Calculated properties

Formula	Space group	System	Method	Remark	log₁₀ cv for 50% O trapping at 100 °C (cv in vacancies per host atom)	log₁₀ cv for 50% O trapping at 400 °C (cv in vacancies per host atom)	log₁₀ cv for 50% O trapping at 800 °C (cv in vacancies per host atom)
V2N	P-31m	O trapped at a vacancy of V	DFT (r2SCAN)	not checked against measurements	-15.1	-8.6	-5.5
VC	Fm-3m	O trapped at a vacancy of C	RPBE on rescaled r2SCAN geometries	not checked against measurements; run without spin, though r2SCAN would give the crystal moments	-34.0	-18.6	-11.4